DFT results

We ran DFT-r2SCAN on CaGaGe3 (P21/m, #11) and found that its modulus of rigidity is 39.7 GPa, its elastic modulus (E) is 96.7 GPa, its Poisson's coefficient ν is 0.22, its ρ is 4.81 g/cc, its bulk modulus under hydrostatic loading is 55.9 GPa and its universal anisotropy index A^U is 0.37.